crystal, space group, theory, result
In₄Ag₁₅Sb, #123, DFT-r2SCAN, "plasma energy ħω_p 6.71 eV; Fermi velocity vF (rms) 10.5 ×10⁵ m/s; ρλ 12.0 ×10⁻¹⁶ Ω m²; ωp,min 6.03 eV; largest principal plasma frequency 7.03 eV; resistivity × MFP along the best axis 11.1 ×10⁻¹⁶ Ω m²"
Pd₃Ba₂, #64, DFT-r2SCAN, "plasma energy ħω_p 2.12 eV; Fermi velocity vF (rms) 4.39 ×10⁵ m/s; ρλ 52.8 ×10⁻¹⁶ Ω m²; ωp,min 1.67 eV; largest principal plasma frequency 2.40 eV; resistivity × MFP along the best axis 45.8 ×10⁻¹⁶ Ω m²"
BaAg2AlTe4, I-42m, r²SCAN+rVV10, "plasma energy ħω_p 1.94 eV; Fermi velocity vF (rms) 3.25 ×10⁵ m/s; ρλ 49.1 ×10⁻¹⁶ Ω m²; ωp,min 1.54 eV; largest principal plasma frequency 2.11 eV; resistivity × MFP along the best axis 42.9 ×10⁻¹⁶ Ω m²"
Pt₂Ca₂Ge₃, #63, DFT-r2SCAN, "plasma energy ħω_p 3.09 eV; Fermi velocity vF (rms) 5.11 ×10⁵ m/s; ρλ 27.3 ×10⁻¹⁶ Ω m²; ωp,min 2.37 eV; largest principal plasma frequency 3.75 eV; resistivity × MFP along the best axis 19.4 ×10⁻¹⁶ Ω m²"
Ta5VW4, P4/mmm, DFT-r2SCAN, "plasma energy ħω_p 5.08 eV; Fermi velocity vF (rms) 4.37 ×10⁵ m/s; ρλ 9.26 ×10⁻¹⁶ Ω m²; ωp,min 3.79 eV; largest principal plasma frequency 5.62 eV; resistivity × MFP along the best axis 7.50 ×10⁻¹⁶ Ω m²"
SnMg, #12, DFT-r2SCAN, "plasma energy ħω_p 7.00 eV; Fermi velocity vF (rms) 11.1 ×10⁵ m/s; ρλ 12.1 ×10⁻¹⁶ Ω m²; ωp,min 5.36 eV; largest principal plasma frequency 8.65 eV; resistivity × MFP along the best axis 8.89 ×10⁻¹⁶ Ω m²"
Ga₇Pt₄Ca₃, #12, DFT-r2SCAN, "plasma energy ħω_p 3.84 eV; Fermi velocity vF (rms) 5.62 ×10⁵ m/s; ρλ 19.9 ×10⁻¹⁶ Ω m²; ωp,min 2.71 eV; largest principal plasma frequency 5.14 eV; resistivity × MFP along the best axis 11.7 ×10⁻¹⁶ Ω m²"
Al₄Au₃AgY₂, #115, DFT-r2SCAN, "plasma energy ħω_p 5.31 eV; Fermi velocity vF (rms) 7.08 ×10⁵ m/s; ρλ 12.9 ×10⁻¹⁶ Ω m²; ωp,min 4.35 eV; largest principal plasma frequency 5.74 eV; resistivity × MFP along the best axis 11.1 ×10⁻¹⁶ Ω m²"
SnPdRhY, #216, DFT-r2SCAN, plasma energy ħω_p 5.08 eV; Fermi velocity vF (rms) 5.59 ×10⁵ m/s; ρλ 11.1 ×10⁻¹⁶ Ω m²
AuAg₂F₈, #12, DFT-r2SCAN, "plasma energy ħω_p 2.08 eV; Fermi velocity vF (rms) 3.52 ×10⁵ m/s; ρλ 40.3 ×10⁻¹⁶ Ω m²; ωp,min 0.91 eV; largest principal plasma frequency 3.11 eV; resistivity × MFP along the best axis 19.1 ×10⁻¹⁶ Ω m²"
Ba3Ti2O6, I4/mmm, r²SCAN+U, "plasma energy ħω_p 1.88 eV; Fermi velocity vF (rms) 3.86 ×10⁵ m/s; ρλ 54.4 ×10⁻¹⁶ Ω m²; ωp,min 0.06 eV; largest principal plasma frequency 2.30 eV; resistivity × MFP along the best axis 36.3 ×10⁻¹⁶ Ω m²"
CoTaP₂, #62, DFT-r2SCAN, "plasma energy ħω_p 3.31 eV; Fermi velocity vF (rms) 3.71 ×10⁵ m/s; ρλ 17.7 ×10⁻¹⁶ Ω m²; ωp,min 2.32 eV; largest principal plasma frequency 3.96 eV; resistivity × MFP along the best axis 12.5 ×10⁻¹⁶ Ω m²"
Ta2Co2Zn, P4/mbm, DFT-r2SCAN, "plasma energy ħω_p 2.87 eV; Fermi velocity vF (rms) 3.51 ×10⁵ m/s; ρλ 22.3 ×10⁻¹⁶ Ω m²; ωp,min 2.47 eV; largest principal plasma frequency 3.53 eV; resistivity × MFP along the best axis 15.3 ×10⁻¹⁶ Ω m²"
AlGa₈In₂, #123, DFT-r2SCAN, "plasma energy ħω_p 7.76 eV; Fermi velocity vF (rms) 10.7 ×10⁵ m/s; ρλ 9.18 ×10⁻¹⁶ Ω m²; ωp,min 6.66 eV; largest principal plasma frequency 8.26 eV; resistivity × MFP along the best axis 8.29 ×10⁻¹⁶ Ω m²"
YAg3Ga, Pmmn, DFT-r2SCAN, "plasma energy ħω_p 4.63 eV; Fermi velocity vF (rms) 6.59 ×10⁵ m/s; ρλ 16.4 ×10⁻¹⁶ Ω m²; ωp,min 4.38 eV; largest principal plasma frequency 4.88 eV; resistivity × MFP along the best axis 14.7 ×10⁻¹⁶ Ω m²"
Au₅Ag₂Pt, #55, DFT-r2SCAN, "plasma energy ħω_p 6.57 eV; Fermi velocity vF (rms) 10.1 ×10⁵ m/s; ρλ 12.4 ×10⁻¹⁶ Ω m²; ωp,min 6.42 eV; largest principal plasma frequency 6.65 eV; resistivity × MFP along the best axis 11.7 ×10⁻¹⁶ Ω m²"